Calculated properties

Within r2SCAN on HSE06 geometries, the v(N)–O(N) pair in β-silicon nitride (charge +1, spin 1/2, on the N site with 3 Si at a mean 1.73 Å and the N site with 3 Si at a mean 1.74 Å, about Cs symmetry, nucleus: N with 3 Si at 1.71 to 1.73 Å, 2.79 Å from the atom with the most spin) (remark: this charge is never the stable one) is found to have a ¹⁴N quadrupole coupling constant e²qQ/h of -1.60 MHz and a Voronoi spin population of the atom of 0.129 electrons.
Within PBEsol on HSE06 geometries, the N(O)–Al(Si) pair in low quartz (silica) (charge +1, spin 1/2, about C1 symmetry, nucleus: N with 1 O at 1.34 Å, 1 Si at 1.82 Å and 1 Al at 1.92 Å, part of the defect and with the most spin) (remark: the sign means little, as η is near 1) is found to have a ¹⁴N quadrupole coupling constant e²qQ/h of -4.88 MHz.
Within r2SCAN on HSE06 geometries, the v(Si)–v(O) pair in sinoite (disilicon dinitride oxide) (charge 0, spin 1, about C1 symmetry, nucleus: N with 2 Si at 1.65 to 1.66 Å, 3.04 Å from the atom with the most spin) (remark: the ground state is unsure) is found to have a ¹⁴N quadrupole coupling constant e²qQ/h of -1.89 MHz and a Voronoi spin population of the atom of 0.241 electrons.
Within r2SCAN on HSE06 geometries, N on C's site next to a vacancy of C in C (space group Fd-3m) (charge -2, spin 1/2, about Cs symmetry, nucleus: N with 3 C at 1.46 Å, part of the defect, 2.73 Å from the atom with the most spin) is found to have a ¹⁴N quadrupole coupling constant e²qQ/h of -7.43 MHz and a Voronoi spin population of the atom of 0.005 electrons.
Within r2SCAN on HSE06 geometries, the v(N)–v(B) pair in boron nitride (BN) (space group #216) (charge -1, spin 1/2, about Cs symmetry, nucleus: N with 3 B at 1.47 to 1.49 Å, 2.74 Å from the atom with the most spin, mean of 2 alike) is found to have a ¹⁴N quadrupole coupling constant e²qQ/h of -2.20 MHz and a Voronoi spin population of the atom of 0.113 electrons.
The v(La)–N(O) pair in hexagonal lanthana (space group #164) (charge +1, spin 1/2, on the O site with 4 La at a mean 2.39 Å, about C1 symmetry, nucleus: N with 2 O at 1.36 to 1.37 Å and 3 La at 2.96 to 3.26 Å, part of the defect and with the most spin) was studied in r2SCAN on HSE06 geometries, where its ¹⁴N quadrupole coupling constant e²qQ/h equals 4.92 MHz and its Voronoi spin population of the atom equals 0.642 electrons.
The v(Al)–O(N) pair in aluminum nitride (AlN) (charge 0, spin 1, about Cs symmetry, nucleus: N with 3 Al at 1.82 to 1.83 Å, 3.36 Å from the atom with the most spin) was studied in r2SCAN on HSE06 geometries, where its ¹⁴N quadrupole coupling constant e²qQ/h equals 1.84 MHz and its Voronoi spin population of the atom equals 0.296 electrons.
The H(i)–N(O) pair in corundum (aluminum oxide) (charge -1, spin 1/2, about C1 symmetry, nucleus: N with 4 Al at 1.82 to 1.89 Å, part of the defect, 3.55 Å from the atom with the most spin) was studied in r2SCAN on HSE06 geometries (remark: this charge is never the stable one), where its ¹⁴N quadrupole coupling constant e²qQ/h equals -0.56 MHz and its Voronoi spin population of the atom equals -0.001 electrons.
Within r2SCAN on HSE06 geometries, the N(C)–F(C) pair in 4H-silicon carbide (4H polytype, charge -1, spin 1/2, on the hexagonal site of C and the quasi-cubic site of C, about C1 symmetry, nucleus: N with 3 Si at 1.73 to 1.80 Å, part of the defect, 3.96 Å from the atom with the most spin) is found to have a ¹⁴N quadrupole coupling constant e²qQ/h of -3.10 MHz and a Voronoi spin population of the atom of 0.001 electrons.
The N(i)–N(i) pair in monoclinic hafnia (charge -1, spin 1/2, about Ci symmetry, nucleus: N with 1 N at 1.16 Å and 3 Hf at 2.12 to 2.82 Å, part of the defect and with the most spin, mean of 2 alike) was studied in r2SCAN on HSE06 geometries, where its ¹⁴N quadrupole coupling constant e²qQ/h equals 3.53 MHz and its Voronoi spin population of the atom equals 0.346 electrons.
Within r2SCAN on HSE06 geometries, the N(i)–B(Ga) pair in gallium nitride (GaN) (charge +2, spin 1/2, about Cs symmetry, nucleus: N with 1 N at 1.39 Å and 2 Ga at 2.00 to 2.01 Å, 1.39 Å from the atom with the most spin, mean of 2 alike) is found to have a ¹⁴N quadrupole coupling constant e²qQ/h of 4.59 MHz and a Voronoi spin population of the atom of 0.118 electrons.
A N(O) center in hafnon (hafnium silicate) (charge +2, spin 1/2, about C1 symmetry, nucleus: N with 1 O at 1.41 Å, 1 Si at 1.84 Å and 1 Hf at 2.19 Å, part of the defect and with the most spin) was studied in r2SCAN on HSE06 geometries (remark: a lower, rearranged state exists), where its ¹⁴N quadrupole coupling constant e²qQ/h equals -6.54 MHz and its Voronoi spin population of the atom equals 0.777 electrons.
Within r2SCAN on HSE06 geometries, a N(O) center in bixbyite indium(III) oxide (charge +3, spin 1, about C1 symmetry, nucleus: N with 1 O at 1.26 Å and 1 In at 2.32 Å, part of the defect and with the most spin) is found to have a ¹⁴N quadrupole coupling constant e²qQ/h of 2.19 MHz and a Voronoi spin population of the atom of 1.197 electrons.
N on O's site next to a vacancy of Zn in InGaZnO4 (space group P2/m) (Ga and Zn ordered in rows, charge -2, spin 1/2, on the O site with 2 Ga and 2 Zn at a mean 2.03 Å, about Cs symmetry, nucleus: N with 2 Ga at 1.90 Å and 1 Zn at 1.95 Å, part of the defect and with the most spin) was studied in r2SCAN on HSE06 geometries, where its ¹⁴N quadrupole coupling constant e²qQ/h equals 4.04 MHz and its Voronoi spin population of the atom equals 0.895 electrons.
N on O's site next to N on O's site in wurtzite ZnO (space group P63mc) (charge +1, spin 1/2, about C1 symmetry, nucleus: N with 1 N at 1.18 Å and 2 Zn at 2.10 to 2.16 Å, part of the defect and with the most spin) was studied in r2SCAN on HSE06 geometries (remark: this charge is never the stable one), where its ¹⁴N quadrupole coupling constant e²qQ/h equals 4.75 MHz and its Voronoi spin population of the atom equals 0.425 electrons.
Within r2SCAN on HSE06 geometries, the v(O)–N(O) pair in monoclinic zirconium dioxide (space group #14) (charge 0, spin 1/2, on the O site with 4 Zr at a mean 2.21 Å and the O site with 3 Zr at a mean 2.09 Å, about C1 symmetry, nucleus: N with 4 Zr at 2.09 to 2.24 Å, part of the defect, 4.41 Å from the atom with the most spin) is found to have a ¹⁴N quadrupole coupling constant e²qQ/h of -0.63 MHz and a Voronoi spin population of the atom of 0.052 electrons.
Within r2SCAN on HSE06 geometries, the Sn(Si)–N(Si) pair in silicon (Si) (charge 0, spin 1/2, about C3v symmetry, nucleus: N with 3 Si at 1.86 to 1.87 Å, part of the defect, 2.84 Å from the atom with the most spin) is found to have a ¹⁴N quadrupole coupling constant e²qQ/h of -2.35 MHz and a Voronoi spin population of the atom of 0.118 electrons.